Computed values

* lone Cu adatom on Cu(111) precovered with 0.25 ML of S: r2SCAN+rVV10 (remark: the added element's arrangement is assumed) nearest Cu neighbor distance in the transition-state geometry of the most favorable hop 2.43 Å, elevation above the unadsorbed surface's outermost atom at the activated state of the easiest hop 0.21 Å, Bader charge at the transition state for the most favourable hop 0.48 e, abs(m_s) of the adatom from Hirshfeld partitioning, saddle point of the lowest-barrier hop 0.00 μB